amorphous SiO<sub>2</sub> bearing 4.1 OH groups per square nanometer, C atom (in a molecule with no bond to the surface; bonded to H and 2 C; one of 5 alike) of intact adsorbed benzaldehyde, coverage 0.69 × 10¹⁴ cm⁻² by r2SCAN ΔSCF on r2SCAN+rVV10 geometries (remark: not checked against measurements; one small patch, and a learned potential made the glass; the surface is metastable, as it has a lower form; at best metastable, as a reacted form is lower) -> core-level C 1s binding-energy shift (relative to C bonded to H and 2 C in gaseous benzaldehyde, 1.39 and 1.39 Å from its heavy neighbours) -0.52 eV, initial-state part of the C 1s shift (relative to C bonded to H and 2 C in gaseous benzaldehyde, 1.39 and 1.39 Å from its heavy neighbours) 0.25 eV, final-state (screening) part of the C 1s shift (relative to C bonded to H and 2 C in gaseous benzaldehyde, 1.39 and 1.39 Å from its heavy neighbours) -0.77 eV
bare, unpassivated (001) surface of the monoclinic polymorph of HfO<sub>2</sub>, C atom (bonded to 2 O and C, and to O of the surface) of intact adsorbed acetic acid, coverage 0.95 × 10¹⁴ cm⁻² by PBEsol ΔSCF on r2SCAN+rVV10 geometries (remark: not checked against measurements; the surface is metastable, as it has a lower form; at best metastable, as a reacted form is lower; a bond of the surface opens) -> core-level C 1s binding-energy shift (relative to C bonded to 2 O and C in gaseous AcOH) -0.08 eV
bare, unpassivated (-111) surface of the monoclinic polymorph of ZrO<sub>2</sub>, C atom (bonded to 2 H, O and C) of intact adsorbed EtOH, coverage 0.75 × 10¹⁴ cm⁻² by PBEsol ΔSCF on r2SCAN+rVV10 geometries (remark: not checked against measurements) -> core-level C 1s binding-energy shift (relative to C bonded to 2 H, O and C in gaseous EtOH) -0.59 eV
F–Si(100)(2×1) with one Si–F bond per dimer atom, C atom (in C2H4O2; bonded to 2 O and C, and to Si of the surface) of reacted acetic acid (inserted into a surface Si-Si bond), coverage 0.85 × 10¹⁴ cm⁻² by r2SCAN ΔSCF on r2SCAN+rVV10 geometries (remark: not checked against measurements; other products may be lower) -> core-level C 1s binding-energy shift (relative to C bonded to 2 O and C in gaseous AcOH) -1.83 eV, initial-state part of the C 1s shift (relative to C bonded to 2 O and C in gaseous AcOH) 1.17 eV, final-state (screening) part of the C 1s shift (relative to C bonded to 2 O and C in gaseous AcOH) -3.00 eV
bare (110)-oriented molybdenum surface, C atom (bonded to 2 C and F, and to 2 Mo of the surface) of intact adsorbed hexafluorobutadiene, coverage 0.89 × 10¹⁴ cm⁻² by r2SCAN ΔSCF on r2SCAN+rVV10 geometries (remark: not checked against measurements; at best metastable, as a reacted form is lower) -> core-level C 1s binding-energy shift (relative to C bonded to 2 C and F in gaseous C4F6, after adding the adsorbate-free surface's work function) -3.65 eV, initial-state part of the C 1s shift (relative to C bonded to 2 C and F in gaseous C4F6, after adding the adsorbate-free surface's work function) -0.03 eV, final-state (screening) part of the C 1s shift (relative to C bonded to 2 C and F in gaseous C4F6, after adding the adsorbate-free surface's work function) -3.62 eV
AlN(0001) with 0.75 ML NH<sub>2</sub> and 0.25 ML NH<sub>3</sub> together capping every top Al atom, C atom (in C2H3O2, which has no bond to the surface; bonded to 2 O and C) of reacted acetic acid (split into C2H3O2 (with no bond to the surface) and H (on N)), coverage 1.00 × 10¹⁴ cm⁻² by r2SCAN ΔSCF on r2SCAN+rVV10 geometries (remark: not checked against measurements; the slab has an unscreened polarization field; other products may be lower) -> core-level C 1s binding-energy shift (relative to C bonded to 2 O and C in gaseous AcOH) -3.64 eV, initial-state part of the C 1s shift (relative to C bonded to 2 O and C in gaseous AcOH) -2.08 eV, final-state (screening) part of the C 1s shift (relative to C bonded to 2 O and C in gaseous AcOH) -1.56 eV
zinc-blende ZnS(110), with one H2S for each top Zn, a third of them split into SH and H, C atom (in C6H18HfN3; bonded to 3 H and N; one of 6 alike) of the adsorbed product of the step S-H* + Hf(NMe2)4 → S-Hf(NMe2)3* + HNMe2, coverage 0.82 × 10¹⁴ cm⁻² by r2SCAN ΔSCF on r2SCAN+rVV10 geometries (remark: not checked against measurements; the surface is metastable, as it has a lower form; the product may have lower forms) -> core-level C 1s binding-energy shift (relative to C bonded to 3 H and N in gaseous Hf(NMe2)4) -0.75 eV, initial-state part of the C 1s shift (relative to C bonded to 3 H and N in gaseous Hf(NMe2)4) 0.12 eV, final-state (screening) part of the C 1s shift (relative to C bonded to 3 H and N in gaseous Hf(NMe2)4) -0.87 eV
clean amorphous InGaZnO<sub>4</sub> surface, C atom (bonded to 3 H and N; C-N 1.44 Å; one of 7 alike) of intact adsorbed Sn(NMe2)4, coverage 0.86 × 10¹⁴ cm⁻² by HSE06 ΔSCF on r2SCAN+rVV10 geometries (remark: not checked against measurements; one small patch, and a learned potential made the glass) -> core-level C 1s binding-energy shift (relative to C bonded to 3 H and N in gaseous Sn(NMe2)4) 0.59 eV
bare β-Si3N4(0001), C atom (bonded to 3 H and Al) of intact adsorbed AlMe3, coverage 0.67 per nm² by HSE06 ΔSCF on r2SCAN+rVV10 geometries (remark: not checked against measurements; the surface is metastable, as it has a lower form; at best metastable, as a reacted form is lower) -> core-level C 1s binding-energy shift (relative to C bonded to 3 H and Al in gaseous AlMe3) 0.92 eV
clean (110) surface of RuAl, C atom (in CH3In; bonded to 3 H and In) of reacted InMe3 (split into CH3In (on Al and Ru) and 2 × CH3 (on Al and Ru)), coverage 1.00 × 10¹⁴ cm⁻² by r2SCAN ΔSCF on r2SCAN+rVV10 geometries (remark: not checked against measurements; other products may be lower; a charge-transfer final state, so the main line may lie higher) -> core-level C 1s binding-energy shift (relative to C bonded to 3 H and In in gaseous InMe3, after adding the adsorbate-free surface's work function) -0.85 eV, final-state (screening) part of the C 1s shift (relative to C bonded to 3 H and In in gaseous InMe3, after adding the adsorbate-free surface's work function) -2.11 eV
4H-SiC in No. 186, titanium dopant on a silicon site, 4H polytype, charge 0, on the Si site with 4 C at 1.88 to 1.89 Å, atom: C with 4 Si at 1.90 to 1.91 Å, 3.1 Å from the defect by r2SCAN ΔSCF (remark: such values missed their lab check) -> core-level C 1s binding-energy shift (relative to the same site in the perfect crystal) 0.09 eV, core-level C 1s binding-energy shift (relative to the mean over C's sites in the perfect crystal) 0.12 eV, initial-state part of the C 1s shift (relative to the same site in the perfect crystal) 0.17 eV, final-state (screening) part of the C 1s shift (relative to the same site in the perfect crystal) -0.08 eV
H/Ru(0001) (1 ML, fcc hollow), C atom (in C9H24NO3Si, which has no bond to the surface; bonded to 2 H, O and C; 4.1 Å above the adsorbate-free surface's top heavy atom; one of 2 alike) of reacted (3-aminopropyl)triethoxysilane (turned into C9H24NO3Si (with H from the slab, with no bond to the surface)), coverage 0.63 × 10¹⁴ cm⁻² by PBEsol ΔSCF on r2SCAN+rVV10 geometries (remark: not checked against measurements; other products may be lower; the hole is probably overscreened in this small cell) -> core-level C 1s binding-energy shift (relative to C bonded to 2 H, O and C in gaseous APTES, after adding the adsorbate-free surface's work function) 0.35 eV
Ir(111) with a quarter monolayer of O adsorbed at fcc hollows in a (2×2) pattern, C atom (in C10H28N5Ta; bonded to 3 H and N; one of 9 alike) of reacted Ta(NMe2)5 (split into C10H28N5Ta (on Ir and O) and 2 × H (on Ir)), coverage 0.98 × 10¹⁴ cm⁻² by RPBE ΔSCF on r2SCAN+rVV10 geometries (remark: not checked against measurements; other products may be lower) -> core-level C 1s binding-energy shift (relative to C bonded to 3 H and N in gaseous Ta(NMe2)5, after adding the adsorbate-free surface's work function) 0.60 eV
hydroxylated α-Al<sub>2</sub>O<sub>3</sub>(0001) slab carrying 15.3 bridging OH groups per square nanometer of surface, C atom (bonded to 3 H and C; one of 3 alike) of intact adsorbed InEt3, coverage 0.73 × 10¹⁴ cm⁻² by PBEsol ΔSCF on r2SCAN+rVV10 geometries (remark: not checked against measurements) -> core-level C 1s binding-energy shift (relative to C bonded to 3 H and C in gaseous InEt3) -1.36 eV
4H-SiC with SiO<sub>2</sub> films on its polar faces (model 3), C atom (bonded to 1 F at 1.43 Å and 3 Si at 1.89 to 1.91 Å; bonded to the added F; 0.7 Å into the 4H-SiC from the interface at the C face (000-1) of 4H-SiC) at a C dangling bond (backed by three Si) with added F (charge 0; at the interface at the C face (000-1) of 4H-SiC) in a stack by PBEsol ΔSCF on HSE06 geometries (remark: atoms' shifts narrowly missed their lab check; one small model of the interface) -> core-level C 1s binding-energy shift (relative to the same atom without the defect) 1.71 eV, initial-state part of the C 1s shift (relative to the same atom without the defect) 1.75 eV, final-state (screening) part of the C 1s shift (relative to the same atom without the defect) -0.04 eV
bare (111)-oriented aluminum surface, C atom (bonded to H and 2 C; one of 3 alike) of intact adsorbed pyridine, coverage 0.91 × 10¹⁴ cm⁻² by PBEsol ΔSCF on r2SCAN+rVV10 geometries (remark: not checked against measurements; a charge-transfer final state, so the main line may lie higher) -> core-level C 1s binding-energy shift (relative to C bonded to H and 2 C in gaseous pyridine, 1.39 and 1.39 Å from its heavy neighbours, after adding the adsorbate-free surface's work function) -1.63 eV
bare (110)-oriented tungsten surface, C atom (bonded to H and 2 C, and to W of the surface; C-C 1.43 to 1.47 Å, C-surface W 2.20 Å; one of 3 alike) of intact adsorbed benzene, coverage 0.88 × 10¹⁴ cm⁻² by RPBE ΔSCF on r2SCAN+rVV10 geometries (remark: not checked against measurements) -> core-level C 1s binding-energy shift (relative to C bonded to H and 2 C in gaseous C6H6, after adding the adsorbate-free surface's work function) -1.68 eV
bare NiSi(010), in the setting Pnma, whose b is the shortest axis, C atom (bonded to 3 H and N; one of 4 alike) of intact adsorbed SiH2(NMe2)2, coverage 0.89 per nm² by r2SCAN ΔSCF on r2SCAN+rVV10 geometries (remark: not checked against measurements; the thin slab distorts; the surface is metastable, as it has a lower form; the hole is probably overscreened in this small cell; a charge-transfer final state, so the main line may lie higher) -> core-level C 1s binding-energy shift (relative to C bonded to 3 H and N in gaseous SiH2(NMe2)2, after adding the adsorbate-free surface's work function) 0.00 eV, final-state (screening) part of the C 1s shift (relative to C bonded to 3 H and N in gaseous SiH2(NMe2)2, after adding the adsorbate-free surface's work function) -1.41 eV
diamond (C), nitrogen interstitial, charge -1, atom: C with 1 N at 1.27 Å and 2 C at 1.40 Å, 1.3 Å from the defect by PBEsol ΔSCF on r2SCAN geometries (remark: such values missed their lab check) -> core-level C 1s binding-energy shift (relative to the perfect crystal) -5.14 eV
clean (100) surface of TiN, C atom (bonded to 3 H and C; one of 3 alike) of intact adsorbed GaEt3, coverage 0.86 × 10¹⁴ cm⁻² by RPBE ΔSCF on r2SCAN+rVV10 geometries (remark: not checked against measurements; the hole is probably overscreened in this small cell) -> core-level C 1s binding-energy shift (relative to C bonded to 3 H and C in gaseous GaEt3, after adding the adsorbate-free surface's work function) -1.97 eV